Computed values

ωB97M-V//ωB97X-D3(BJ) gives gaseous Cr(C2H4)(CO)4⁻ (anion of: tetracarbonyl(ethylene)chromium) a ground state multiplicity M of 2.
ωB97M-V//ωB97X-D3(BJ) gives gaseous Co(EtCp)F⁻ (anion of: (ethylcyclopentadienyl)fluorocobalt) a ground state multiplicity M of 3.
ωB97M-V//ωB97X-D3(BJ) gives gaseous Ti(CH2)Cl3 a multiplicity of the most stable spin state of 2.
ωB97M-V//ωB97X-D3(BJ) predicts that gaseous Mo(CH2CHCHCH2)2 has a multiplicity of the most stable spin state of 3.
ωB97M-V//ωB97X-D3(BJ) predicts that gaseous Ni(NH2NH)(EtCp) has a multiplicity of the most stable spin state of 1.